Computed values

| formula | system | method | remark | binding energy E_b of the fluorine 1s level with respect to the vacuum level of the surface without adsorbates (calibrated to one measured line) [eV] |
|---|---|---|---|---|
| amorphous HfO2 with 6.7 OH groups/nm² | F atom (bonded to S; F-S 1.57 Å; one of 2 alike) of intact adsorbed SF4, at a coverage of 0.84/nm² | PBEsol ΔSCF on r2SCAN+rVV10 geometries | its lab check passed, but had no case like this; one small patch, and a learned potential made the glass; less sure, as electrons probably drifted into a level that the hole pulls down | 692.75 |